| formula | symmetry | system | method | remark | result |
|---|---|---|---|---|---|
| TaNBr | Cmmm, #65 | external pressure of 16 GPa | GGA-PBE | - | V/N 16 Å³ per atom |
| Ge2Au2Te5 | P3m1, #156 | 14% unlike-species pairs, P3m1 ordering | GGA-PBE | doubtful: it includes the strain energy of another functional's geometry | energy relative to the P-3m1 ordering with 29% unlike pairs -13.52 meV atom⁻¹ |